First-principles data

Formula & Case & Method & Remark & Result \\
\hline
a-In-Zn-O (cation ratio In:Zn = 2:1) & O atom (neighbours Zn at 1.98 Å (which has 4 O), In at 2.15 Å (5 O), In at 2.21 Å (6 O), In at 2.22 Å (5 O)), defect-free, quenched sample 8, 1 eV broadening, energy scale calibrated to ZnO's measured peak & LAK with a full core hole on r2SCAN geometries & such values missed their lab check; a learned potential made the glass & O K-edge absorption threshold (taken at a cross-section of 0.25 Mb) 531.79 eV; O K-edge absorption centroid position in the 528–548 eV window 538.08 eV; oxygen K-edge absorption peak energy (1st of 3 peaks) 534.0 eV; energy of the 2nd of 3 peaks in the O K-edge XANES 537.3 eV; O K-edge XANES peak position (peak 3 of 3) 542.7 eV \\
reduced-density amorphous InGaZnO4 (ρ = 5.24 g cm⁻³) & O atom (neighbours Ga at 1.81 Å (which has 4 O), Ga at 1.84 Å (4 O), Zn at 2.01 Å (4 O)), defect-free, quenched sample 8, 1 eV broadening, energy scale calibrated to ZnO's measured peak & LAK with a full core hole on r2SCAN geometries & such values missed their lab check; a learned potential made the glass & O K-edge absorption threshold (taken at a cross-section of 0.25 Mb) 532.68 eV; O K-edge absorption centroid position in the 528–548 eV window 538.75 eV; oxygen K-edge absorption peak energy (1st of 2 peaks) 535.2 eV; energy of the 2nd of 2 peaks in the O K-edge XANES 546.4 eV \\